Within r2SCAN on r2SCAN+rVV10 geometries, a free-standing (211) film of 5 cation layers cut from antipolar orthorhombic (Pbca) ZrO2 (indexed on a 10.1 × 5.3 × 5.1 Å cell, with 8 H2O taken up on each face per 91 Å² cell) (remark: not checked against measurements; some molecules are loosely bound and turn easily; sensitive to the arrangement of H) is found to have an abs(E_vac(top face) − E_vac(bottom face)) of 0.00 eV.
Within HSE06 on r2SCAN+rVV10 geometries, an unsupported 6-cation-layer HfO₂ (001) slab cleaved from the monoclinic P21/c phase (with 2 H2O taken up on each face per 26 Å² cell) (remark: not checked against measurements; sensitive to the arrangement of H) is found to have an abs(E_vac(top face) − E_vac(bottom face)) of 0.01 eV and a change in ionization potential relative to the bare film (from the bulk VBM, averaged over both surfaces) of -1.51 eV.
Within HSE06 on r2SCAN+rVV10 geometries, a free-standing (-101) film of 8 cation layers cut from monoclinic (P21/c) Hf0.5Zr0.5O2 (Hf and Zr in alternate planes, with 1 × (O replaced by NH) on each face per 35 Å² cell) (remark: not checked against measurements; sensitive to the arrangement of H) is found to have an abs(E_vac(top face) − E_vac(bottom face)) of 0.01 eV and a change in ionization potential relative to the bare film (from the bulk VBM, averaged over both surfaces) of -0.34 eV.